{"formula": "bilayer of ZrSSe (Se-Zr-S from the bottom) on GaSe midway between AbbA BaC and AbbA CbA stacking", "case": "registry given bottom first, anions in caps, strained to a shared lattice constant a", "xc": "HSE06-D3(BJ) on r2SCAN+rVV10 geometries", "remark": "not checked against measurements; sensitive to the layer spacing, which this method didn't relax", "stacking energy relative to AbbA BaC [meV per unit cell]": 9.72}
{"formula": "SnSSe (Se-Sn-S from the bottom) on GaSe bilayer with the GaSe layer on AbbA and the SnSSe layer on AcB sites", "case": "registry given bottom first, anions in caps, strained to a shared lattice constant a", "xc": "r2SCAN+rVV10", "remark": "not checked against measurements", "stacking energy relative to AbbA BaC [meV per unit cell]": 69.99, "vertical separation between the closest atomic planes of neighboring layers [Å]": 3.910, "Δφ (electrostatic potential in vacuum, above minus below) [mV]": -331.6}
{"formula": "antiparallel bilayer of CdCl2 on GaSe with its upper layer shifted 5/12 of the cell's long diagonal from AbbA AcB stacking", "case": "site letters ordered from the bottom, upper-case letters for anions, strained to a shared in-plane lattice, AbbA BaC configuration at 1/3", "xc": "r2SCAN+rVV10", "remark": "not checked against measurements", "stacking energy relative to AbbA BaC [meV per unit cell]": 7.60, "vertical separation between the closest atomic planes of neighboring layers [Å]": 3.234, "Δφ (electrostatic potential in vacuum, above minus below) [mV]": 42.0}
{"formula": "antiparallel bilayer of MgCl2 on GaS with its upper layer shifted 7/12 of the cell's long diagonal from AbbA AcB stacking", "case": "site letters ordered from the bottom, upper-case letters for anions, strained to a shared in-plane lattice, AbbA BaC configuration at 1/3", "xc": "r2SCAN+rVV10", "remark": "not checked against measurements", "stacking energy relative to AbbA BaC [meV per unit cell]": 7.35, "vertical separation between the closest atomic planes of neighboring layers [Å]": 3.231, "Δφ (electrostatic potential in vacuum, above minus below) [mV]": 93.8}